## CuPt4 in I4/m
TM results
density of states within about 0.2 eV of the Fermi level: 1.242 states/eV per atom

## NdNi4In in F-43m, on the lattice of NdNi4Cd
LDA+U results
density of states within about 0.2 eV of the Fermi level: 0.591 states/eV per atom
spin polarisation near the Fermi level: 4.09 %
largest spin moment on one atom: 2.886 μB